{"compound": "a-Ge–Te–Se (33 at.% Ge, 20 at.% Te and 47 at.% Se)", "method": "r2SCAN+rVV10", "remark": "a learned potential made the glass", "density (d) [g/cm³]": 4.578, "Young's modulus (Y) [GPa]": 17.9, "average CN": 2.67, "average bond length [Å]": 2.461, "energy of formation [eV per atom]": -0.126}
{"compound": "a-Hf0.58Zr0.36Ta0.06Ox", "method": "r2SCAN+rVV10", "remark": "a learned potential made the glass", "density (d) [g/cm³]": 7.934, "Young's modulus (Y) [GPa]": 135, "cation coordination number (mean)": 6.40, "average bond length [Å]": 2.107, "energy of formation [eV per atom]": -3.65}
{"compound": "amorphous Si57K30P13 oxide", "method": "r2SCAN+rVV10", "remark": "a learned potential made the glass", "density (d) [g/cm³]": 2.348, "Young's modulus (Y) [GPa]": 39.3, "cation coordination number (mean)": 4.93, "average bond length [Å]": 2.154, "energy of formation [eV per atom]": -2.76}
{"compound": "Co–B metallic glass (72 at.% Co and 28 at.% B)", "method": "r2SCAN", "remark": "a learned potential made the glass", "density (d) [g/cm³]": 8.157, "average CN": 12.1, "average bond length [Å]": 2.365, "energy of formation [eV per atom]": -0.00339}
{"compound": "amorphous Sb20Ge15Se65", "method": "r2SCAN+rVV10", "remark": "a learned potential made the glass", "density (d) [g/cm³]": 4.695, "Young's modulus (Y) [GPa]": 17.7, "average CN": 2.55, "average bond length [Å]": 2.505, "energy of formation [eV per atom]": -0.191}
{"compound": "amorphous germanium-phosphorus-selenium (20 at.% Ge, 10 at.% P and 70 at.% Se)", "method": "r2SCAN+rVV10", "remark": "a learned potential made the glass", "density (d) [g/cm³]": 4.010, "Young's modulus (Y) [GPa]": 14.8, "average CN": 2.51, "average bond length [Å]": 2.358, "energy of formation [eV per atom]": -0.112}
{"compound": "a-Ge–Si–S (14 at.% Ge, 36 at.% Si and 50 at.% S)", "method": "r2SCAN+rVV10", "remark": "a learned potential made the glass", "density (d) [g/cm³]": 2.388, "Young's modulus (Y) [GPa]": 28.5, "average CN": 2.95, "average bond length [Å]": 2.244, "energy of formation [eV per atom]": -0.357}
{"compound": "amorphous Ge40As10Sb5Te45", "method": "r2SCAN+rVV10", "remark": "a learned potential made the glass", "density (d) [g/cm³]": 5.481, "Young's modulus (Y) [GPa]": 29.5, "average CN": 3.00, "average bond length [Å]": 2.675, "energy of formation [eV per atom]": 0.0699}
{"compound": "amorphous Sb35Ge16Se49", "method": "r2SCAN+rVV10", "remark": "a learned potential made the glass", "density (d) [g/cm³]": 5.185, "Young's modulus (Y) [GPa]": 24.3, "average CN": 2.73, "average bond length [Å]": 2.606, "energy of formation [eV per atom]": -0.120}
{"compound": "amorphous Sb19Ge15S66", "method": "a learned potential", "mass per unit volume [g/cm³]": 3.225, "atomic number density [atoms/nm³]": 35.19}
{"compound": "a-P–Te–S (5 at.% P, 50 at.% Te and 45 at.% S)", "method": "r2SCAN+rVV10", "remark": "a learned potential made the glass", "density (d) [g/cm³]": 4.301, "Young's modulus (Y) [GPa]": 17.4, "average CN": 2.24, "average bond length [Å]": 2.493, "energy of formation [eV per atom]": 0.0793}
{"compound": "a-Si-Mg-O-N (cation ratio Si:Mg = 86:14, N/(N+O) = 0.2)", "method": "r2SCAN+rVV10", "remark": "a learned potential made the glass", "density (d) [g/cm³]": 2.570, "Young's modulus (Y) [GPa]": 108, "cation coordination number (mean)": 4.03, "average bond length [Å]": 1.708, "energy of formation [eV per atom]": -2.52}